Computed values

Pd8In2Po (P4/mmm) by Ziman's formula (on r2SCAN's electron-phonon coupling, with PBEsol's spin-orbit correction) → temperature coefficient of the phonon-limited resistivity at 300 K (r2SCAN, with any spin-orbit correction) 0.347 % per K
Ge1 Sc5 Te4 (R-3m), spin-orbit: if heavy by Ziman's formula (on r2SCAN's electron-phonon coupling, with PBEsol's spin-orbit correction) → temperature coefficient of the phonon-limited resistivity at 300 K (r2SCAN, with any spin-orbit correction) 0.361 % per K
C1 Hf6 (P-3m1), spin-orbit: if heavy by Ziman's formula (on r2SCAN's electron-phonon coupling, with PBEsol's spin-orbit correction) → temperature coefficient of the phonon-limited resistivity at 300 K (r2SCAN, with any spin-orbit correction) 0.356 % per K
OsAl (Pm-3m) by Ziman's formula (on r2SCAN's electron-phonon coupling, with PBEsol's spin-orbit correction) → temperature coefficient of the phonon-limited resistivity at 300 K (r2SCAN, with any spin-orbit correction) 0.363 % per K